Relaxed structures from a DFT study of the etch step (*N)(*O)2SiF + HF(g) + NH3(g) → (*O)2SiF2 + *NH + NH3(g) (HF breaking the Si-N back bond, with NH3 as the proton's relay) on amorphous Si2N2O with 1.7 NH2, 3.4 OH and 3.4 NH per nm²

They can include metastable forms, forms that only their symmetry keeps from distorting, and reference structures, such as a clean host or a free molecule. Many lattices were held, and may come from another functional. Learned potentials proposed many of the starting structures, and made any amorphous part.

A slab (2 F, 26 H, 38 N, 18 O and 35 Si atoms), relaxed in r2SCAN+rVV10 with the first 43 atoms held:
119
Lattice="10.922 0 0 0.0679 10.7905 0 0 0 27.5" pbc="T T F"
H 0.708 9.594 6
H 10.115 7.177 6.79
N 0.896 10.101 6.853
H 7.609 5.787 6.981
H 4.85 7.588 7.139
H 3.106 3.447 7.18
H 0.412 4.178 7.151
H 6.426 8.573 7.28
H 3.903 5.499 7.486
H 7.761 3.693 7.649
O 9.733 1.228 7.785
H 4.053 0.94 7.923
N 7.094 8.241 7.956
Si 10.594 10.637 7.956
N 2.712 3.195 8.079
Si 4.576 6.609 8.206
Si 7.427 6.565 8.23
Si 10.137 7.73 8.165
N 9.49 9.339 8.226
N 7.232 0.273 8.261
Si 1.631 9.395 8.302
H 3.095 9.39 8.338
N 7.762 3.069 8.437
Si 1.142 3.917 8.402
H 6.286 0.528 8.525
Si 8.35 1.501 8.583
N 0.922 7.84 8.628
Si 3.59 1.934 8.909
Si 7.85 9.495 8.861
N 6.018 6.035 9.082
N 8.939 6.819 9.06
N 0.775 10.541 9.269
N 3.588 7.161 9.469
O 0.424 2.97 9.571
N 1.164 5.246 9.554
Si 1.85 6.815 9.665
O 4.874 2.335 9.835
O 2.588 1.441 10.069
Si 8.107 3.356 10.133
N 8.503 1.684 10.305
N 9.365 4.446 10.44
Si 9.002 6.091 10.548
Si 0.161 4.258 10.594
Si 1.458 0.439 10.608
N 7.651 9.653 10.611
Si 6.16 5.465 10.728
N 6.686 3.827 10.955
Si 7.765 0.532 11.249
Si 3.833 7.18 11.19
Si 5.569 2.563 11.29
O 10.338 6.604 11.288
N 2.103 7.258 11.347
O 2.45 10.036 11.271
N 7.522 6.307 11.384
O 4.793 5.889 11.498
N 0.431 1.039 11.885
N 6.265 1.102 11.958
O 4.387 8.379 12.143
Si 1.805 8.782 12.07
N 0.132 9.106 12.068
O 4.619 3.358 12.325
N 0.42 4.016 12.323
Si 7.96 9.21 12.326
Si 10.425 7.637 12.55
N 8.796 10.729 12.53
Si 10.463 10.61 12.675
Si 0.828 2.413 12.868
Si 7.997 6.41 13.025
N 8.824 7.909 12.969
N 2.452 2.233 13.318
Si 5.925 0.178 13.445
N 6.64 9.338 13.43
Si 3.663 3.384 13.6
Si 10.752 5.076 13.705
N 0.372 6.738 13.693
N 2.301 8.69 13.723
Si 3.98 8.98 13.667
N 4.313 10.695 13.75
N 8.988 5.154 13.753
O 3.166 4.828 14.111
O 10.911 2.143 14.271
N 6.862 6.437 14.278
O 10.706 10.466 14.302
Si 3.23 1.122 14.408
O 6.611 1.052 14.669
Si 6.448 8.093 14.716
Si 1.361 7.684 14.783
N 4.345 2.441 14.903
N 4.783 8.21 14.937
O 6.793 3.747 14.987
Si 7.74 5.082 14.995
Si 0.338 0.857 15.229
N 0.596 4.578 15.16
Si 5.989 2.386 15.333
N 2.015 0.652 15.502
H 0.343 3.667 15.512
Si 2.232 5.029 15.476
H 4.237 7.539 15.473
H 10.724 9.077 15.469
N 2.335 6.692 15.788
O 0.428 8.459 15.872
O 7.365 8.488 16.009
H 2.299 10.668 16.144
H 3.427 3.438 16.355
H 7.805 7.737 16.43
N 8.346 5.367 16.556
H 9.339 5.551 16.642
H 9.58 0.711 16.678
O 10.513 0.946 16.663
O 2.809 4.113 16.694
H 2.29 6.991 16.757
F 6.111 2.217 16.921
H 8.003 4.843 17.347
F 3.065 9.612 17.443
H 3.333 10.488 17.879
H 2.861 1.712 18.029
H 4.471 1.412 18.067
N 3.567 1.073 18.386
H 3.554 1.138 19.398

A slab (2 F, 26 H, 38 N, 18 O and 35 Si atoms), relaxed in r2SCAN+rVV10 with the first 43 atoms held:
119
Lattice="10.922 0 0 0.0679 10.7905 0 0 0 27.5" pbc="T T F"
H 0.708 9.594 6
H 10.115 7.177 6.79
N 0.896 10.101 6.853
H 7.609 5.787 6.981
H 4.85 7.588 7.139
H 3.106 3.447 7.18
H 0.412 4.178 7.151
H 6.426 8.573 7.28
H 3.903 5.499 7.486
H 7.761 3.693 7.649
O 9.733 1.228 7.785
H 4.053 0.94 7.923
N 7.094 8.241 7.956
Si 10.594 10.637 7.956
N 2.712 3.195 8.079
Si 4.576 6.609 8.206
Si 7.427 6.565 8.23
Si 10.137 7.73 8.165
N 9.49 9.339 8.226
N 7.232 0.273 8.261
Si 1.631 9.395 8.302
H 3.095 9.39 8.338
N 7.762 3.069 8.437
Si 1.142 3.917 8.402
H 6.286 0.528 8.525
Si 8.35 1.501 8.583
N 0.922 7.84 8.628
Si 3.59 1.934 8.909
Si 7.85 9.495 8.861
N 6.018 6.035 9.082
N 8.939 6.819 9.06
N 0.775 10.541 9.269
N 3.588 7.161 9.469
O 0.424 2.97 9.571
N 1.164 5.246 9.554
Si 1.85 6.815 9.665
O 4.874 2.335 9.835
O 2.588 1.441 10.069
Si 8.107 3.356 10.133
N 8.503 1.684 10.305
N 9.365 4.446 10.44
Si 9.002 6.091 10.548
Si 0.161 4.258 10.594
Si 1.457 0.441 10.607
N 7.653 9.659 10.61
Si 6.164 5.469 10.732
N 6.687 3.829 10.957
Si 3.831 7.177 11.186
Si 7.764 0.54 11.257
Si 5.557 2.575 11.293
O 10.338 6.607 11.288
N 2.1 7.258 11.346
O 2.452 10.036 11.264
N 7.525 6.309 11.401
O 4.8 5.898 11.503
N 0.432 1.041 11.886
N 6.265 1.115 11.975
O 4.386 8.38 12.13
Si 1.803 8.785 12.063
N 0.132 9.111 12.071
O 4.581 3.381 12.289
N 0.434 4.017 12.317
Si 7.968 9.205 12.311
N 8.796 10.728 12.536
Si 10.434 7.637 12.552
Si 10.465 10.616 12.68
Si 0.843 2.417 12.868
Si 8.024 6.411 13.041
N 8.835 7.915 12.976
N 2.459 2.219 13.327
Si 5.922 0.165 13.442
N 6.634 9.32 13.397
Si 3.681 3.369 13.613
Si 10.776 5.068 13.709
N 0.377 6.738 13.697
N 2.299 8.692 13.712
Si 3.973 8.966 13.652
N 9.008 5.149 13.75
N 4.318 10.665 13.758
O 3.193 4.8 14.155
O 10.909 2.15 14.263
N 6.914 6.446 14.332
O 10.708 10.481 14.313
Si 3.257 1.119 14.411
O 6.638 0.958 14.712
Si 6.434 8.089 14.68
N 4.413 2.384 14.828
O 6.839 3.677 14.849
Si 1.374 7.678 14.78
N 4.766 8.165 14.92
Si 7.748 5.026 14.977
N 0.631 4.564 15.148
Si 0.352 0.881 15.227
Si 6.024 2.349 15.308
H 4.228 7.406 15.342
N 2.028 0.659 15.506
Si 2.253 5.024 15.515
H 10.793 9.119 15.463
H 0.331 3.706 15.583
N 2.367 6.703 15.756
O 0.477 8.487 15.878
O 7.32 8.553 15.996
H 7.417 9.511 16.05
H 2.298 10.757 16.22
N 8.242 5.136 16.606
H 9.575 0.893 16.656
O 10.532 0.982 16.666
H 2.414 6.971 16.735
O 2.74 4.185 16.798
H 9.072 5.692 16.786
F 6.242 2.253 16.882
H 8.291 4.266 17.123
H 3.268 4.719 17.434
H 6.359 7.72 17.744
H 6.87 6.18 17.798
F 3.927 6.048 18.211
H 4.964 6.405 18.209
N 6.221 6.841 18.241
H 6.513 6.973 19.204

A slab (2 F, 23 H, 37 N, 18 O and 35 Si atoms), relaxed in r2SCAN+rVV10 with the first 43 atoms held:
115
Lattice="10.922 0 0 0.0679 10.7905 0 0 0 27.5" pbc="T T F"
H 0.708 9.594 6
H 10.115 7.177 6.79
N 0.896 10.101 6.853
H 7.609 5.787 6.981
H 4.85 7.588 7.139
H 3.106 3.447 7.18
H 0.412 4.178 7.151
H 6.426 8.573 7.28
H 3.903 5.499 7.486
H 7.761 3.693 7.649
O 9.733 1.228 7.785
H 4.053 0.94 7.923
N 7.094 8.241 7.956
Si 10.594 10.637 7.956
N 2.712 3.195 8.079
Si 4.576 6.609 8.206
Si 7.427 6.565 8.23
Si 10.137 7.73 8.165
N 9.49 9.339 8.226
N 7.232 0.273 8.261
Si 1.631 9.395 8.302
H 3.095 9.39 8.338
N 7.762 3.069 8.437
Si 1.142 3.917 8.402
H 6.286 0.528 8.525
Si 8.35 1.501 8.583
N 0.922 7.84 8.628
Si 3.59 1.934 8.909
Si 7.85 9.495 8.861
N 6.018 6.035 9.082
N 8.939 6.819 9.06
N 0.775 10.541 9.269
N 3.588 7.161 9.469
O 0.424 2.97 9.571
N 1.164 5.246 9.554
Si 1.85 6.815 9.665
O 4.874 2.335 9.835
O 2.588 1.441 10.069
Si 8.107 3.356 10.133
N 8.503 1.684 10.305
N 9.365 4.446 10.44
Si 9.002 6.091 10.548
Si 0.161 4.258 10.594
Si 1.462 0.434 10.607
N 7.658 9.656 10.605
Si 6.163 5.462 10.728
N 6.685 3.825 10.951
Si 3.829 7.158 11.187
Si 7.774 0.531 11.251
Si 5.578 2.557 11.289
O 10.339 6.606 11.289
N 2.099 7.244 11.349
O 2.455 10.022 11.258
N 7.52 6.306 11.389
O 4.784 5.863 11.492
N 0.449 1.038 11.892
N 6.27 1.098 11.954
O 4.388 8.35 12.141
Si 1.804 8.773 12.061
N 0.136 9.107 12.073
N 0.422 4.023 12.324
Si 7.958 9.206 12.31
O 4.639 3.32 12.356
N 8.803 10.723 12.53
Si 10.42 7.64 12.55
Si 10.47 10.612 12.684
Si 0.845 2.423 12.865
Si 7.998 6.414 13.036
N 8.822 7.914 12.963
Si 5.904 0.165 13.42
N 2.467 2.238 13.351
N 6.612 9.326 13.376
Si 3.713 3.359 13.643
Si 10.717 5.076 13.718
N 0.353 6.742 13.709
N 2.305 8.672 13.712
Si 3.979 8.967 13.65
N 4.287 10.681 13.709
N 8.961 5.155 13.768
O 3.232 4.792 14.197
O 10.911 2.152 14.251
N 6.863 6.482 14.289
O 10.718 10.472 14.313
Si 3.225 1.087 14.413
O 6.582 0.923 14.69
Si 6.445 8.12 14.693
Si 1.364 7.679 14.774
N 4.406 2.374 14.948
O 6.694 3.77 14.851
Si 7.66 5.082 15.011
N 4.775 8.237 14.957
N 0.597 4.559 15.149
Si 0.312 0.888 15.236
H 4.261 7.485 15.414
N 2.002 0.654 15.521
Si 6.454 2.302 15.541
H 0.308 3.659 15.504
Si 2.213 5.018 15.48
H 10.767 9.088 15.543
H 4.028 2.768 15.819
N 2.339 6.682 15.781
O 0.515 8.492 15.908
O 7.402 8.51 15.962
F 8.003 2.184 16.177
H 7.415 9.442 16.2
H 2.26 10.704 16.19
O 10.483 1.05 16.65
H 9.554 1.337 16.593
N 8.078 5.278 16.624
O 2.801 4.113 16.713
H 2.199 6.937 16.753
H 8.542 6.113 16.945
F 5.798 2.261 17.006
H 8.189 4.49 17.242
H 2.199 3.783 17.383

A slab (2 F, 26 H, 38 N, 18 O and 35 Si atoms), relaxed in r2SCAN+rVV10 with the first 43 atoms held:
119
Lattice="10.922 0 0 0.0679 10.7905 0 0 0 27.5" pbc="T T F"
H 0.708 9.594 6
H 10.115 7.177 6.79
N 0.896 10.101 6.853
H 7.609 5.787 6.981
H 4.85 7.588 7.139
H 3.106 3.447 7.18
H 0.412 4.178 7.151
H 6.426 8.573 7.28
H 3.903 5.499 7.486
H 7.761 3.693 7.649
O 9.733 1.228 7.785
H 4.053 0.94 7.923
N 7.094 8.241 7.956
Si 10.594 10.637 7.956
N 2.712 3.195 8.079
Si 4.576 6.609 8.206
Si 7.427 6.565 8.23
Si 10.137 7.73 8.165
N 9.49 9.339 8.226
N 7.232 0.273 8.261
Si 1.631 9.395 8.302
H 3.095 9.39 8.338
N 7.762 3.069 8.437
Si 1.142 3.917 8.402
H 6.286 0.528 8.525
Si 8.35 1.501 8.583
N 0.922 7.84 8.628
Si 3.59 1.934 8.909
Si 7.85 9.495 8.861
N 6.018 6.035 9.082
N 8.939 6.819 9.06
N 0.775 10.541 9.269
N 3.588 7.161 9.469
O 0.424 2.97 9.571
N 1.164 5.246 9.554
Si 1.85 6.815 9.665
O 4.874 2.335 9.835
O 2.588 1.441 10.069
Si 8.107 3.356 10.133
N 8.503 1.684 10.305
N 9.365 4.446 10.44
Si 9.002 6.091 10.548
Si 0.161 4.258 10.594
Si 1.455 0.442 10.607
N 7.653 9.654 10.614
Si 6.159 5.466 10.728
N 6.686 3.827 10.956
Si 3.831 7.185 11.19
Si 7.765 0.534 11.253
Si 5.565 2.565 11.292
O 10.337 6.607 11.287
N 2.101 7.262 11.346
O 2.447 10.038 11.269
N 7.523 6.307 11.384
O 4.796 5.899 11.501
N 0.429 1.044 11.883
N 6.264 1.103 11.966
O 4.38 8.387 12.143
Si 1.798 8.786 12.068
N 0.125 9.109 12.067
O 4.614 3.366 12.321
N 0.426 4.018 12.319
Si 7.963 9.208 12.327
N 8.795 10.73 12.536
Si 10.426 7.638 12.55
Si 10.464 10.617 12.678
Si 0.832 2.416 12.869
Si 8.006 6.402 13.021
N 8.825 7.907 12.976
N 2.455 2.233 13.318
N 6.641 9.331 13.433
Si 5.923 0.174 13.451
Si 3.665 3.386 13.605
Si 10.767 5.075 13.704
N 0.378 6.737 13.687
N 2.288 8.704 13.721
Si 3.963 8.987 13.665
N 8.997 5.149 13.751
N 4.312 10.693 13.765
O 3.173 4.829 14.12
O 10.911 2.152 14.268
N 6.865 6.422 14.27
O 10.717 10.48 14.303
Si 3.23 1.129 14.42
O 6.611 1.035 14.686
Si 6.427 8.064 14.689
Si 1.351 7.694 14.785
N 4.355 2.439 14.893
N 4.77 8.193 14.922
O 6.813 3.735 14.998
Si 7.754 5.073 14.993
Si 0.345 0.874 15.238
N 0.611 4.582 15.158
Si 5.99 2.382 15.337
H 4.212 7.514 15.436
H 10.728 9.109 15.44
N 2.018 0.677 15.522
H 0.351 3.681 15.532
Si 2.244 5.045 15.487
N 2.334 6.71 15.778
O 0.389 8.457 15.856
O 7.284 8.443 16.045
H 2.317 10.729 16.204
H 7.817 7.71 16.39
H 3.326 3.409 16.503
N 8.365 5.394 16.547
H 9.553 0.753 16.639
H 9.365 5.547 16.621
O 10.492 0.962 16.656
O 2.817 4.197 16.746
H 2.352 7.041 16.738
F 6.118 2.194 16.922
F 3.068 9.405 17.176
H 8.021 4.886 17.35
H 6.064 9.499 17.253
H 4.048 9.674 17.415
H 5.516 0.239 17.617
N 5.379 10.047 17.778
H 5.53 9.87 18.766

A slab (2 F, 26 H, 38 N, 18 O and 35 Si atoms), relaxed in r2SCAN+rVV10 with the first 43 atoms held:
119
Lattice="10.922 0 0 0.0679 10.7905 0 0 0 27.5" pbc="T T F"
H 0.708 9.594 6
H 10.115 7.177 6.79
N 0.896 10.101 6.853
H 7.609 5.787 6.981
H 4.85 7.588 7.139
H 3.106 3.447 7.18
H 0.412 4.178 7.151
H 6.426 8.573 7.28
H 3.903 5.499 7.486
H 7.761 3.693 7.649
O 9.733 1.228 7.785
H 4.053 0.94 7.923
N 7.094 8.241 7.956
Si 10.594 10.637 7.956
N 2.712 3.195 8.079
Si 4.576 6.609 8.206
Si 7.427 6.565 8.23
Si 10.137 7.73 8.165
N 9.49 9.339 8.226
N 7.232 0.273 8.261
Si 1.631 9.395 8.302
H 3.095 9.39 8.338
N 7.762 3.069 8.437
Si 1.142 3.917 8.402
H 6.286 0.528 8.525
Si 8.35 1.501 8.583
N 0.922 7.84 8.628
Si 3.59 1.934 8.909
Si 7.85 9.495 8.861
N 6.018 6.035 9.082
N 8.939 6.819 9.06
N 0.775 10.541 9.269
N 3.588 7.161 9.469
O 0.424 2.97 9.571
N 1.164 5.246 9.554
Si 1.85 6.815 9.665
O 4.874 2.335 9.835
O 2.588 1.441 10.069
Si 8.107 3.356 10.133
N 8.503 1.684 10.305
N 9.365 4.446 10.44
Si 9.002 6.091 10.548
Si 0.161 4.258 10.594
Si 1.454 0.445 10.606
N 7.642 9.652 10.607
Si 6.16 5.465 10.729
N 6.687 3.828 10.956
Si 7.759 0.533 11.244
Si 3.83 7.176 11.187
Si 5.569 2.561 11.287
O 10.327 6.59 11.322
N 2.1 7.252 11.348
O 2.447 10.039 11.266
N 7.522 6.307 11.392
O 4.793 5.889 11.5
N 0.418 1.051 11.866
N 6.261 1.102 11.958
N 0.12 9.102 12.021
O 4.39 8.382 12.124
Si 1.791 8.783 12.055
O 4.608 3.353 12.31
N 0.414 4.017 12.332
Si 7.95 9.216 12.325
N 8.787 10.732 12.522
Si 10.42 7.654 12.564
Si 10.457 10.609 12.647
Si 0.814 2.405 12.881
Si 8.004 6.434 13.028
N 8.819 7.926 12.979
N 2.443 2.22 13.32
Si 5.92 0.174 13.443
N 6.626 9.333 13.422
Si 3.663 3.363 13.59
Si 3.972 8.983 13.639
Si 10.764 5.088 13.717
N 0.348 6.768 13.737
N 2.298 8.697 13.703
N 4.309 10.689 13.745
N 8.987 5.159 13.768
O 3.186 4.819 14.085
O 10.727 10.436 14.241
O 10.917 2.117 14.292
N 6.87 6.458 14.297
Si 3.225 1.113 14.41
O 6.605 1.025 14.678
Si 6.419 8.119 14.739
Si 1.373 7.721 14.795
N 4.345 2.423 14.889
O 6.803 3.704 14.898
Si 7.69 5.058 14.924
N 4.743 8.195 14.922
Si 0.313 0.784 15.218
N 0.628 4.558 15.151
Si 5.983 2.363 15.33
H 4.193 7.449 15.349
H 0.404 3.617 15.447
Si 2.261 5.025 15.449
N 2.009 0.647 15.511
N 2.373 6.685 15.755
O 0.614 8.615 15.912
O 7.159 8.514 16.114
H 2.281 10.701 16.18
H 8.083 8.196 16.312
H 10.704 8.206 16.274
H 3.341 3.385 16.471
O 10.456 0.878 16.634
N 8.181 5.306 16.612
H 9.655 0.35 16.704
O 2.889 4.21 16.714
H 8.805 6.238 16.696
H 2.23 6.928 16.731
F 9.394 7.462 16.71
F 6.149 2.276 16.906
H 8.679 4.518 17.022
H 7.279 5.477 17.161
H 4.84 5.579 17.324
H 5.672 6.997 17.461
N 5.676 6.011 17.715
H 5.573 5.966 18.724

A slab (2 F, 26 H, 38 N, 18 O and 35 Si atoms), relaxed in r2SCAN+rVV10 with the first 43 atoms held:
119
Lattice="10.922 0 0 0.0679 10.7905 0 0 0 27.5" pbc="T T F"
H 0.708 9.594 6
H 10.115 7.177 6.79
N 0.896 10.101 6.853
H 7.609 5.787 6.981
H 4.85 7.588 7.139
H 3.106 3.447 7.18
H 0.412 4.178 7.151
H 6.426 8.573 7.28
H 3.903 5.499 7.486
H 7.761 3.693 7.649
O 9.733 1.228 7.785
H 4.053 0.94 7.923
N 7.094 8.241 7.956
Si 10.594 10.637 7.956
N 2.712 3.195 8.079
Si 4.576 6.609 8.206
Si 7.427 6.565 8.23
Si 10.137 7.73 8.165
N 9.49 9.339 8.226
N 7.232 0.273 8.261
Si 1.631 9.395 8.302
H 3.095 9.39 8.338
N 7.762 3.069 8.437
Si 1.142 3.917 8.402
H 6.286 0.528 8.525
Si 8.35 1.501 8.583
N 0.922 7.84 8.628
Si 3.59 1.934 8.909
Si 7.85 9.495 8.861
N 6.018 6.035 9.082
N 8.939 6.819 9.06
N 0.775 10.541 9.269
N 3.588 7.161 9.469
O 0.424 2.97 9.571
N 1.164 5.246 9.554
Si 1.85 6.815 9.665
O 4.874 2.335 9.835
O 2.588 1.441 10.069
Si 8.107 3.356 10.133
N 8.503 1.684 10.305
N 9.365 4.446 10.44
Si 9.002 6.091 10.548
Si 0.161 4.258 10.594
Si 1.455 0.44 10.609
N 7.658 9.656 10.612
Si 6.161 5.467 10.73
N 6.687 3.828 10.955
Si 3.831 7.179 11.187
Si 7.772 0.535 11.256
Si 5.568 2.564 11.289
O 10.337 6.61 11.287
N 2.101 7.259 11.346
O 2.45 10.037 11.27
N 7.521 6.31 11.396
O 4.795 5.892 11.5
N 0.425 1.039 11.881
N 6.267 1.105 11.965
O 4.39 8.38 12.132
Si 1.804 8.784 12.069
N 0.134 9.113 12.086
O 4.611 3.368 12.309
N 0.434 4.017 12.315
Si 7.968 9.211 12.322
N 8.8 10.729 12.539
Si 10.43 7.64 12.552
Si 10.469 10.62 12.704
Si 0.831 2.409 12.862
Si 8.011 6.42 13.034
N 8.831 7.915 12.974
N 2.457 2.218 13.3
Si 5.925 0.167 13.443
N 6.639 9.326 13.415
Si 3.663 3.372 13.591
N 9 5.143 13.728
Si 10.767 5.068 13.694
N 0.371 6.735 13.695
N 2.308 8.677 13.717
Si 3.982 8.967 13.657
N 4.316 10.676 13.754
O 3.163 4.814 14.107
O 10.904 2.16 14.252
N 6.913 6.446 14.335
O 10.722 10.492 14.328
Si 3.235 1.115 14.399
O 6.607 1.013 14.687
Si 6.448 8.111 14.716
Si 1.369 7.675 14.778
N 4.356 2.423 14.873
O 6.8 3.711 14.879
Si 7.752 5.028 14.947
N 4.772 8.169 14.923
N 0.594 4.574 15.16
Si 0.313 0.909 15.273
Si 5.991 2.373 15.307
H 4.239 7.426 15.372
N 2.017 0.69 15.498
H 0.344 3.659 15.508
Si 2.236 5.013 15.475
H 10.8 9.129 15.491
N 2.343 6.679 15.78
O 0.476 8.473 15.884
O 7.34 8.625 15.973
H 2.224 0.042 16.252
H 3.319 3.377 16.504
N 8.386 5.102 16.567
H 9.377 5.343 16.578
O 10.547 1.065 16.688
O 2.798 4.16 16.732
H 2.235 6.93 16.758
H 7.332 8.057 16.774
H 7.928 10.294 16.799
F 6.161 2.285 16.891
H 9.604 0.707 16.967
H 8.273 4.236 17.087
H 7.747 6.17 17.443
N 8.272 0.142 17.482
H 7.57 0.84 17.701
F 7.339 6.92 17.972
H 8.507 10.392 18.324
